RuNaO3 in R-3, No. 148, transition: Néel by HSE06 fit to orders => molecular-field Néel point (HSE06 fit to ordered spin states) 611 K, Curie–Weiss temperature ΘCW from a spin-model fit to HSE06 energies of magnetic orders -679 K